Calculated properties

| Compound | System | Functional | Remark | Stable charge across the gap of Si [e] |
|---|---|---|---|---|
| O vacancy with added S near the SiO2/Si(001) interface (model 2) | d_int = 0.8 Å (in Si, from interface #1) | r²SCAN | one site in one model; shallow levels aren't counted | 0.00 |
| HfO2/SiO2/Si(110) | Si dangling bond (backed by three Si, a centre of the Pb family) with added H near the interface, 0.9 Å into the silicon from its upper (110) interface with SiO2 (interface 1) | HSE06 | one site in one model; shallow levels aren't counted; a lower structure may be missing | 0.00 |